Calculated properties

With rVV10, we obtain for CH5NO2 (space group #7) (P = 4 GPa) a volume of 7.4 Å³/atom.
With GGA-PBEsol, we obtain for B2O6ScV (space group #148) a volume of 9.4 Å³/atom.